Computed values

According to r2SCAN+rVV10 with HSE06 band edges, orthorhombic InGaN2 (110) [wurtzite (10-10)] contacted by orthorhombic NiGe (011) (remark: this method failed a lab check: a barrier's change between two metals on one substrate) has a barrier height ΦBn of -0.132 eV and a barrier height ΦBp of 1.73 eV.
According to r2SCAN+rVV10 with HSE06 band edges, cubic KCl (100) contacted by fcc Cu (111) (remark: this method failed a lab check: a barrier's change between two metals on one substrate) has a barrier height ΦBn of 2.75 eV and a barrier height ΦBp of 3.85 eV.
According to r2SCAN+rVV10 with HSE06 band edges, γ-Sr2GeSe4 (010) contacted by tetragonal ZrSiSe (001), fit 2 (remark: this method failed a lab check: a barrier's change between two metals on one substrate) has a barrier height ΦBn of 2.17 eV and a barrier height ΦBp of 0.460 eV.
According to r2SCAN+rVV10 with HSE06 band edges, Ir (001)/TiO2 (001) (anatase type) has a barrier height ΦBn of 0.708 eV.
At the r2SCAN+rVV10 with HSE06 band edges level, Pnma Co2Si(100) on Pnnm OsAs2(010) (remark: this method failed a lab check: a barrier's change between two metals on one substrate) shows a barrier height ΦBn of 0.157 eV and a barrier height ΦBp of 1.10 eV.
According to r2SCAN+rVV10 with HSE06 band edges, P63/mmc NbSe2(0001) on P-3m1 Ge2As2Te5(0001) (remark: this method failed a lab check: a barrier's change between two metals on one substrate) has a barrier height ΦBn of 0.455 eV and a barrier height ΦBp of -0.00376 eV.
At the r2SCAN+rVV10 with HSE06 band edges level, tetragonal YPO4 (110) contacted by body-centered cubic Mo (100) (remark: this method failed a lab check: a barrier's change between two metals on one substrate) shows a barrier height ΦBn of 2.65 eV and a barrier height ΦBp of 5.22 eV.
At the r2SCAN+rVV10 with HSE06 band edges level, Bi (0001)/rock salt-type MgO (110) shows a barrier height ΦBn of 3.57 eV.
At the r2SCAN+rVV10 with HSE06 band edges level, cubic SiGe (110) contacted by orthorhombic SrSn (111) (remark: this method failed a lab check: a barrier's change between two metals on one substrate) shows a barrier height ΦBn of 0.932 eV and a barrier height ΦBp of 0.0763 eV.
At the r2SCAN+rVV10 with HSE06 band edges level, orthorhombic Ca2Si (001) contacted by cubic Co2MnSi (211) (remark: this method failed a lab check: a barrier's change between two metals on one substrate) shows a barrier height ΦBn of 0.599 eV and a barrier height ΦBp of 0.0779 eV.
According to r2SCAN+rVV10 with HSE06 band edges, cubic SrZrO3 (110) contacted by monoclinic CuAl (001) (remark: this method failed a lab check: a barrier's change between two metals on one substrate) has a barrier height ΦBn of 0.683 eV and a barrier height ΦBp of 4.17 eV.
According to r2SCAN+rVV10 with HSE06 band edges, Fm-3m TiN(100) on P-3m1 CaMg2Bi2(10-11) (remark: this method failed a lab check: a barrier's change between two metals on one substrate) has a barrier height ΦBn of 0.546 eV.
When PtSi on Si is measured, the Schottky barrier for electrons is 0.88 eV (n-type Si) and the Schottky barrier for holes is 0.26 eV (p-type). According to r2SCAN with HSE06 band edges, PtSi on Si (100) (remark: this method failed a lab check: a barrier's change on adding atoms) has a barrier height ΦBn of 0.830 eV and a barrier height ΦBp of 0.289 eV.
At the r2SCAN+rVV10 with HSE06 band edges level, Fm-3m Ag(100) on Pnnm RuAs2(101) (remark: this method failed a lab check: a barrier's change between two metals on one substrate) shows a barrier height ΦBn of 0.571 eV and a barrier height ΦBp of 0.427 eV.
At the r2SCAN+rVV10 with HSE06 band edges level, tetragonal XeIF7 (112) contacted by face-centered cubic Au (111) (remark: this method failed a lab check: a barrier's change between two metals on one substrate) shows a barrier height ΦBn of 0.881 eV and a barrier height ΦBp of 3.81 eV.
According to r2SCAN+rVV10 with HSE06 band edges, Fm-3m Pd(111) on I-42d CuAlTe2(110) (remark: this method failed a lab check: a barrier's change between two metals on one substrate) has a barrier height ΦBn of 1.31 eV and a barrier height ΦBp of 0.804 eV.
According to r2SCAN+rVV10 with HSE06 band edges, P6/mmm YSi2(10-10) on P213 FeSi(100) (remark: this method failed a lab check: a barrier's change between two metals on one substrate) has a barrier height ΦBn of 0.776 eV and a barrier height ΦBp of 0.680 eV.
As measured, Ni on GaN has a Schottky barrier for electrons of 0.87 eV (film, 7.1e+15 carriers per cm³, n-type, 100 um diode, ideality factor 1.01, forward I-V) and a Schottky barrier for holes of 1.9 eV (chemically cleaned, air-exposed surface, SXPS). At the r2SCAN+rVV10 with HSE06 band edges level, cubic GaN (111)A contacted by fcc Ni (111) (remark: this method failed a lab check: a barrier's change between two metals on one substrate) shows a barrier height ΦBn of 1.30 eV and a barrier height ΦBp of 1.71 eV.
At the r2SCAN+rVV10 with HSE06 band edges level, tetragonal AgGaS2 (103) contacted by orthorhombic HfSi2 (010) (remark: this method failed a lab check: a barrier's change between two metals on one substrate) shows a barrier height ΦBn of 0.756 eV and a barrier height ΦBp of 1.51 eV.
At the r2SCAN+rVV10 with HSE06 band edges level, hexagonal BeO (10-10) contacted by orthorhombic IrGe (101) (remark: this method failed a lab check: a barrier's change between two metals on one substrate) shows a barrier height ΦBn of 5.17 eV and a barrier height ΦBp of 4.43 eV.
According to r2SCAN+rVV10 with HSE06 band edges, P-3m1 ZrTe2(0001) on Fm-3m CaF2(111), fit 2 (remark: this method failed a lab check: a barrier's change between two metals on one substrate) has a barrier height ΦBn of 4.62 eV and a barrier height ΦBp of 4.88 eV.
According to r2SCAN+rVV10 with HSE06 band edges, I4/mmm MoSi2(001) on F-43m AlP(110) (remark: this method failed a lab check: a barrier's change between two metals on one substrate) has a barrier height ΦBn of 0.866 eV and a barrier height ΦBp of 1.40 eV.
At the r2SCAN+rVV10 with HSE06 band edges level, Nb (110)/fluorite-type CaF2 (111) shows a barrier height ΦBn of 2.81 eV.
At the r2SCAN+rVV10 with HSE06 band edges level, tetragonal Cu2ZnSiTe4 (001) contacted by cubic RuAl (100) (remark: this method failed a lab check: a barrier's change between two metals on one substrate) shows a barrier height ΦBn of 0.202 eV and a barrier height ΦBp of 0.676 eV.
At the r2SCAN+rVV10 with HSE06 band edges level, Pm-3m HoMg(100) on Ia-3d Y3Al5O12(100) (remark: this method failed a lab check: a barrier's change between two metals on one substrate; 4f levels left out) shows a barrier height ΦBn of 1.03 eV and a barrier height ΦBp of 5.22 eV.
At the r2SCAN+rVV10 with HSE06 band edges level, orthorhombic Ca3SiO (001) contacted by body-centered cubic W (110) (remark: this method failed a lab check: a barrier's change between two metals on one substrate) shows a barrier height ΦBn of 0.854 eV and a barrier height ΦBp of -0.301 eV.
At the r2SCAN+rVV10 with HSE06 band edges level, P4/mbm Nb3Si2(100) on R-3m LaCuO2(11-20) (remark: this method failed a lab check: a barrier's change between two metals on one substrate) shows a barrier height ΦBn of 0.844 eV and a barrier height ΦBp of 2.97 eV.
According to r2SCAN+rVV10 with HSE06 band edges, Fm-3m Cu(111) on R-3m Ca2AsI(0001) (remark: this method failed a lab check: a barrier's change between two metals on one substrate) has a barrier height ΦBn of 1.05 eV and a barrier height ΦBp of 1.06 eV.
At the r2SCAN+rVV10 with HSE06 band edges level, orthorhombic Ca2SiO4 (100) contacted by 3C-Ag (110) (remark: this method failed a lab check: a barrier's change between two metals on one substrate) shows a barrier height ΦBn of 2.94 eV and a barrier height ΦBp of 2.99 eV.
According to r2SCAN+rVV10 with HSE06 band edges, rhombohedral InGaZnO4 (11-20) contacted by B1 TbTe (100) (remark: this method failed a lab check: a barrier's change between two metals on one substrate; 4f levels left out) has a barrier height ΦBn of -0.149 eV and a barrier height ΦBp of 3.14 eV.
At the r2SCAN+rVV10 with HSE06 band edges level, cubic Sc2O3 (110) contacted by CaF2-type NiSi2 (111) (remark: this method failed a lab check: a barrier's change between two metals on one substrate) shows a barrier height ΦBn of 1.63 eV and a barrier height ΦBp of 4.05 eV.
At the r2SCAN+rVV10 with HSE06 band edges level, Fe (110)/scheelite-type SrMoO4 (001) shows a barrier height ΦBn of 0.809 eV.